Computed values

Si(100) (2×1) surface with two H per dimer, one on each dimer atom, reaction Si-H* + Zr(NMe2)4 → Si-Zr(NMe2)3* + HNMe2 (ligand exchange on a hydrogen-ended surface), surface cell area 1.18 nm² by transition-state theory on HSE06-D3(BJ)//r²SCAN+rVV10 (remark: not checked against measurements) → log10 of the rate constant in s⁻¹ from the adsorbed state at 100 °C 6.0, log10 of the rate constant in s⁻¹ from the adsorbed state at 200 °C 7.3, log10 of the rate constant in s⁻¹ from the adsorbed state at 300 °C 8.2, log10 of the rate constant in s⁻¹ from the adsorbed state at 400 °C 8.7
layered hexagonal Al0.67Sc0.33N co-doped with 2.08 cat% Ca and 2.08 cat% Hf, held flat, unstressed, disorder represented by a single Al30Sc16HfCaN48 quasirandom cell by PBEsol (remark: not checked against measurements) → unit-cell dimension a 3.457 Å, c-axis lattice constant 4.296 Å